Calculated properties

We ran DFT-PBE on ordered In₀.₅Ga₀.₅P₃O₉ (P1) and found that its energy of mixing from InP3O9 and GaP3O9 in the Cc structure is 0.935 meV/atom.